Calculated properties

| crystal | symmetry | case | functional | remark | result |
|---|---|---|---|---|---|
| (1 1 0)-oriented orthorhombic Ce-Pd-In compound CePdIn4 surface | Cmcm | 4.4 Å slab | PBEsol+D3(BJ) | doubtful: differences from other cells or methods may come from unequal k-meshes, smearings or other settings | electron spin polarization in an energy window around EF 63.50 % |
| monoclinic VNbO4 (vanadium niobium oxide) | C2/m | - | GGA-PBEsol | - | net spin moment 0.3 μB/atom |